Na$_{2}$NpO$_{4}$Sr (space group P2/m) by r²SCAN shifted to the HSE06 gap => RI at 589 nm (vibration direction 38° from a) 1.76, index of refraction at 589 nm for light polarized 17° from the c-axis 1.90, RI at 589 nm (along b) 1.91
HgMnS$_{2}$ (space group R-3m) by r²SCAN shifted to the HSE06 gap => refractive index for 589 nm light polarised normal to the c axis 4.34, refractive index at 589 nm for light polarized along c 3.34
C$_{8}$H$_{10}$N$_{4}$O$_{4}$ (space group P-1) by r²SCAN+rVV10 shifted to the HSE06 gap => RI at 589 nm (vibration direction 62° from b) 1.50, RI at 589 nm (vibration direction 33° from b) 1.87, index of refraction at 589 nm for light polarized 28° from the c-axis 2.11
C$_{14}$H$_{10}$N$_{8}$S$_{2}$ (space group P-1) by r²SCAN+rVV10 shifted to the HSE06 gap => index of refraction at 589 nm for light polarized 28° from the c-axis 1.77, RI at 589 nm (vibration direction 42° from a) 1.87, RI at 589 nm (vibration direction 23° from b) 2.07
MnO$_{8}$S$_{2}$Tl (space group P-1) by r²SCAN+U shifted to the HSE06 gap => RI at 589 nm (vibration direction 48° from b) 1.74, index of refraction at 589 nm for light polarized 39° from the c-axis 1.94, RI at 589 nm (vibration direction 44° from a) 1.96
tetragonal potassium bifluoride by r²SCAN shifted to the HSE06 gap => refractive index for 589 nm light polarised normal to the c axis 1.38, refractive index at 589 nm for light polarized along c 1.36 [experiment: refractive index = 1.354 (single crystal, at 589 nm, in the basal plane), refractive index = 1.342 (single crystal, at 589 nm, along c)]
Br$_{6}$CsCuRh (space group C2) by r²SCAN+rVV10 shifted to the HSE06 gap => index of refraction at 589 nm for light polarized 4° from the c-axis 2.01, refractive index (589 nm, nearly ⊥ bc plane) 2.22, RI at 589 nm (along b) 2.36
K$_{2}$FeMo$_{2}$O$_{8}$·2H$_{2}$O (space group P-1) by r²SCAN+U shifted to the HSE06 gap => index of refraction at 589 nm for light polarized 19° from the c-axis 1.83, RI at 589 nm (vibration direction 37° from b) 1.90, RI at 589 nm (vibration direction 23° from a) 1.92